PBE0-D3(BJ)/SMD//B3LYP-D4 with no outer waters predicts that [Cu(H2O)4]⁺(aq) + CH5N(aq) ⇌ [Cu(CH5N)(H2O)3]⁺(aq) + H2O (ligand, in any protonation state: methylamine) (remark: the same calculation in ωB97M-V/SMD missed its lab check; the method's mean absolute error on like measurements is 8.8 log units) has a log10 of the complex formation constant at 25 °C of 6.7.
ωB97M-V/SMD//B3LYP-D4 with no outer waters predicts that the formation of [Ru(C6H8N3O2)(H2O)3]²⁺ and 3 H2O from [Ru(H2O)6]³⁺ and C6H8N3O2⁻ in aqueous solution (ligand, in any protonation state: L-histidinate) (remark: this method missed its lab check; the method's mean absolute error on like measurements is 8.1 log units) has a log10 of the complex formation constant at 25 °C of 43.3 and a standard Gibbs energy of reaction (Δ_rG°) at 25 °C of -246.9 kJ/mol.
PBE0-D3(BJ)/SMD//B3LYP-D4 with 12 explicit outer waters predicts that the displacement of 2 H2O from [Cu(H2O)6]²⁺(aq) by HS⁻(aq) to form [Cu(HS)(H2O)4]⁺(aq) (ligand, in any protonation state: sulfide) (remark: the same calculation in ωB97M-V/SMD missed its lab check; the method's mean absolute error on like measurements is 2.2 log units) has a log10 of the complex formation constant at 25 °C of 9.2.
r2SCAN-D4/SMD//B3LYP-D4 with 12 explicit outer waters gives [Co(H2O)6]²⁺ + C5H5N ⇌ [Co(C5H5N)(H2O)5]²⁺ + H2O in water (ligand, in any protonation state: pyridine) (remark: the same calculation in ωB97M-V/SMD missed its lab check; the method's mean absolute error on like measurements is 1.9 log units) a log10 of the complex formation constant at 25 °C of 5.1.
r2SCAN-D4/SMD//B3LYP-D4 with no outer waters predicts that [Fe(NH3)4(H2O)2]³⁺(aq) + NH3(aq) ⇌ [Fe(NH3)5(H2O)]³⁺(aq) + H2O (remark: the same calculation in ωB97M-V/SMD missed its lab check; the method's mean absolute error on like measurements is 8.8 log units) has a log10 of the complex formation constant at 25 °C of 6.1.
ωB97M-V/SMD//B3LYP-D4 with 12 explicit outer waters plus a DLPNO-CCSD(T) correction found without them gives the binding of the C3H3N2⁻ anion to [Pt(H2O)4]²⁺ yielding [Pt(C3H4N2)(OH)(H2O)2]⁺ + H2O in water (ligand, in any protonation state: imidazole) (remark: the same calculation in ωB97M-V/SMD missed its lab check; the method's mean absolute error on like measurements is 2.3 log units) a log10 of the complex formation constant at 25 °C of 27.9.
ωB97M-V/SMD//B3LYP-D4 with 12 explicit outer waters plus a DLPNO-CCSD(T) correction found without them gives the binding of the C6H4N3⁻ anion to [Pt(H2O)4]²⁺ yielding [Pt(C6H5N3)(OH)(H2O)2]⁺ + H2O in water (ligand, in any protonation state: benzotriazole) (remark: the same calculation in ωB97M-V/SMD missed its lab check; the method's mean absolute error on like measurements is 2.3 log units) a log10 of the complex formation constant at 25 °C of 15.6.
ωB97M-V/C-PCM//B3LYP-D4 with no outer waters predicts that the aqueous equilibrium [In(H2O)6]³⁺ + C2H3O3⁻ ⇌ [In(C2H3O3)(H2O)4]²⁺ + 2 H2O (ligand, in any protonation state: glycolate) (remark: the same calculation in ωB97M-V/SMD missed its lab check) has a log10 of the complex formation constant at 25 °C of 15.9.
ωB97M-V/SMD//B3LYP-D4 with no outer waters gives the aqueous equilibrium [Al(H2O)6]³⁺ + H2PO2⁻ ⇌ [Al(H2PO2)(H2O)5]²⁺ + H2O (ligand, in any protonation state: hypophosphite) (remark: this method missed its lab check; the method's mean absolute error on like measurements is 8.1 log units) a log10 of the complex formation constant at 25 °C of 13.4 and a standard Gibbs energy of reaction (Δ_rG°) at 25 °C of -76.7 kJ/mol.
LC-ωPBE-D3(BJ)/SMD//B3LYP-D4 with no outer waters gives the aqueous equilibrium [ZrF6]²⁻ + F⁻ ⇌ [ZrF7]³⁻ (remark: the same calculation in ωB97M-V/SMD missed its lab check; the method's mean absolute error on like measurements is 8.8 log units) a log10 of the complex formation constant at 25 °C of -4.3.
ωB97M-V/C-PCM//B3LYP-D4 with no outer waters predicts that aqueous complex formation ([Zn(H2O)6]^2+ + C8H4O4^2- = [Zn(C8H4O4)(H2O)5] + H2O) (ligand, in any protonation state: phthalate) (remark: the same calculation in ωB97M-V/SMD missed its lab check) has a log10 of the complex formation constant at 25 °C of 18.5.
PBE0-D3(BJ)/SMD//B3LYP-D4 with no outer waters gives the aqueous equilibrium [Al(H2O)6]³⁺ + C5H7NO4²⁻ ⇌ [Al(C5H8NO4)(OH)(H2O)4]⁺ + H2O (ligand, in any protonation state: L-glutamate) (remark: the same calculation in ωB97M-V/SMD missed its lab check; the method's mean absolute error on like measurements is 8.8 log units) a log10 of the complex formation constant at 25 °C of 28.9.
ωB97M-V/C-PCM//B3LYP-D4 with no outer waters gives the binding of Br⁻ to [Zn(H2O)6]²⁺ in aqueous solution to form [ZnBr(H2O)5]⁺ and H2O (remark: the same calculation in ωB97M-V/SMD missed its lab check) a log10 of the complex formation constant at 25 °C of 4.7.
r2SCAN-D4/SMD//B3LYP-D4 with 12 explicit outer waters predicts that the aqueous equilibrium [Zn(H2O)6]²⁺ + CH5N ⇌ [Zn(CH5N)(H2O)5]²⁺ + H2O (ligand, in any protonation state: methylamine) (remark: the same calculation in ωB97M-V/SMD missed its lab check; the method's mean absolute error on like measurements is 1.9 log units) has a log10 of the complex formation constant at 25 °C of 3.3.
LC-ωPBE-D3(BJ)/SMD//B3LYP-D4 with no outer waters gives the aqueous equilibrium [Pd(H2O)4]²⁺ + NO3⁻ ⇌ [Pd(NO3)(H2O)3]⁺ + H2O (ligand, in any protonation state: nitrate) (remark: the same calculation in ωB97M-V/SMD missed its lab check; the method's mean absolute error on like measurements is 8.8 log units) a log10 of the complex formation constant at 25 °C of 4.5.
ωB97M-V/SMD//B3LYP-D4 with 12 explicit outer waters predicts that [Ni(H2O)6]²⁺ + C3H3NS ⇌ [Ni(C3H3NS)(H2O)5]²⁺ + H2O in water (ligand, in any protonation state: thiazole) (remark: this method missed its lab check; the method's mean absolute error on like measurements is 1.8 log units) has a log10 of the complex formation constant at 25 °C of 5.8 and a standard Gibbs energy of reaction (Δ_rG°) at 25 °C of -33.2 kJ/mol.
ωB97M-V/SMD//B3LYP-D4 with 12 explicit outer waters gives the association of the [Mn(H2O)6]²⁺ and C6H5O7³⁻ ions in water to form [Mn(C6H5O7)(H2O)4]⁻ with loss of 2 H2O (ligand, in any protonation state: citrate) (remark: this method missed its lab check; the method's mean absolute error on like measurements is 1.8 log units) a log10 of the complex formation constant at 25 °C of 8.9 and a standard Gibbs energy of reaction (Δ_rG°) at 25 °C of -50.7 kJ/mol.
PBE0-D3(BJ)/SMD//B3LYP-D4 with 12 explicit outer waters gives the binding of the CH2N5⁻ anion to [Pt(H2O)4]²⁺ yielding [Pt(CH3N5)(OH)(H2O)2]⁺ + H2O in water (ligand, in any protonation state: 5-aminotetrazolate) (remark: the same calculation in ωB97M-V/SMD missed its lab check; the method's mean absolute error on like measurements is 2.2 log units) a log10 of the complex formation constant at 25 °C of 13.1.
ωB97M-V/SMD//B3LYP-D4 with 12 explicit outer waters predicts that the reaction between neutral CH4N2O and the [Cu(H2O)4]⁺ cation in water that yields [Cu(CH4N2O)(H2O)2]⁺ and releases 2 H2O (ligand, in any protonation state: urea) (remark: this method missed its lab check; the method's mean absolute error on like measurements is 1.8 log units) has a log10 of the complex formation constant at 25 °C of 0.4 and a standard Gibbs energy of reaction (Δ_rG°) at 25 °C of -2.2 kJ/mol.
r2SCAN-D4/SMD//B3LYP-D4 with 12 explicit outer waters gives the anation of [CrF4(H2O)2]⁻ by F⁻ to [CrF5(H2O)]²⁻ in aqueous media (leaving group H2O) (remark: the same calculation in ωB97M-V/SMD missed its lab check; the method's mean absolute error on like measurements is 1.9 log units) a log10 of the complex formation constant at 25 °C of -2.0.
PBE0-D3(BJ)/SMD//B3LYP-D4 with 12 explicit outer waters predicts that the reaction of [Ag(H2O)4]⁺ with C2H2N3⁻ in water yielding dissolved [Ag(C2H2N3)(H2O)] plus 3 H2O (ligand, in any protonation state: 1,2,4-triazole) (remark: the same calculation in ωB97M-V/SMD missed its lab check; the method's mean absolute error on like measurements is 2.2 log units) has a log10 of the complex formation constant at 25 °C of 7.4.
ωB97M-V/C-PCM//B3LYP-D4 with no outer waters predicts that the formation of [In(C6H12NO4)(H2O)3]²⁺ and 3 H2O from [In(H2O)6]³⁺ and C6H12NO4⁻ in aqueous solution (ligand, in any protonation state: bicinate) (remark: the same calculation in ωB97M-V/SMD missed its lab check) has a log10 of the complex formation constant at 25 °C of 29.9.
r2SCAN-D4/SMD//B3LYP-D4 with no outer waters predicts that the aqueous-phase ligand substitution [ZrCl3(H2O)4]⁺ + Cl⁻ → [ZrCl4(H2O)2] + 2 H2O (remark: the same calculation in ωB97M-V/SMD missed its lab check; the method's mean absolute error on like measurements is 8.8 log units) has a log10 of the complex formation constant at 25 °C of 9.6.
DLPNO-CCSD(T)/CBS//B3LYP-D4 plus ωB97M-V/SMD solvation with no outer waters gives the reaction of [Ag(H2O)5]⁺ with C6H4N3⁻ in water yielding dissolved [Ag(C6H4N3)(H2O)] plus 4 H2O (ligand, in any protonation state: benzotriazole) (remark: the same calculation in ωB97M-V/SMD missed its lab check; the method's mean absolute error on like measurements is 9.5 log units; a structure keeps a stray imaginary mode) a log10 of the complex formation constant at 25 °C of 13.3.
ωB97M-V/C-PCM//B3LYP-D4 with no outer waters predicts that the aqueous equilibrium [HfCl4(H2O)2] + Cl⁻ ⇌ [HfCl5(H2O)]⁻ + H2O (remark: the same calculation in ωB97M-V/SMD missed its lab check) has a log10 of the complex formation constant at 25 °C of 5.3.
r2SCAN-D4/SMD//B3LYP-D4 with 12 explicit outer waters gives the binding of the C2H3O2⁻ anion to [Ru(H2O)6]²⁺ yielding [Ru(C2H3O2)(H2O)5]⁺ + H2O in water (ligand, in any protonation state: acetate) (remark: the same calculation in ωB97M-V/SMD missed its lab check; the method's mean absolute error on like measurements is 1.9 log units; a structure keeps a stray imaginary mode) a log10 of the complex formation constant at 25 °C of 4.1.
r2SCAN-D4/SMD//B3LYP-D4 with 12 explicit outer waters predicts that [Fe(H2O)6]³⁺(aq) + C3H10N2(aq) ⇌ [Fe(C3H11N2)(OH)(H2O)4]³⁺(aq) + H2O (ligand, in any protonation state: 1,3-diaminopropane) (remark: the same calculation in ωB97M-V/SMD missed its lab check; the method's mean absolute error on like measurements is 1.9 log units) has a log10 of the complex formation constant at 25 °C of 9.5.
PBE0-D3(BJ)/SMD//B3LYP-D4 with 12 explicit outer waters gives the aqueous equilibrium [AsCl3(H2O)] + Cl⁻ ⇌ [AsCl4]⁻ + H2O (remark: the same calculation in ωB97M-V/SMD missed its lab check; the method's mean absolute error on like measurements is 2.2 log units; a species often fell apart among outer waters) a log10 of the complex formation constant at 25 °C of -2.5.
ωB97M-V/SMD//B3LYP-D4 with no outer waters gives the aqueous equilibrium [Sn(H2O)5]²⁺ + C2H4O7P2⁴⁻ ⇌ [Sn(C2H4O7P2)(H2O)2]²⁻ + 3 H2O (ligand, in any protonation state: 1-hydroxyethane-1,1-diphosphonate) (remark: this method missed its lab check; the method's mean absolute error on like measurements is 8.1 log units) a log10 of the complex formation constant at 25 °C of 40.5 and a standard Gibbs energy of reaction (Δ_rG°) at 25 °C of -231.2 kJ/mol.
ωB97M-V/SMD//B3LYP-D4 with no outer waters predicts that the anation of [GeF5(H2O)]⁻ by F⁻ to [GeF6]²⁻ in aqueous media (leaving group H2O) (remark: this method missed its lab check; the method's mean absolute error on like measurements is 8.1 log units) has a log10 of the complex formation constant at 25 °C of 16.8 and a standard Gibbs energy of reaction (Δ_rG°) at 25 °C of -95.7 kJ/mol.
PBE0-D3(BJ)/SMD//B3LYP-D4 with no outer waters gives the aqueous equilibrium [Fe(H2O)6]³⁺ + CN⁻ ⇌ [Fe(CN)(H2O)5]²⁺ + H2O (ligand, in any protonation state: cyanide) (remark: the same calculation in ωB97M-V/SMD missed its lab check; the method's mean absolute error on like measurements is 8.8 log units) a log10 of the complex formation constant at 25 °C of 14.3.
DLPNO-CCSD(T)/CBS//B3LYP-D4 plus ωB97M-V/SMD solvation with no outer waters predicts that the aqueous equilibrium [GeCl5(H2O)]⁻ + Cl⁻ ⇌ [GeCl6]²⁻ + H2O (remark: the same calculation in ωB97M-V/SMD missed its lab check; the method's mean absolute error on like measurements is 9.5 log units) has a log10 of the complex formation constant at 25 °C of 2.8.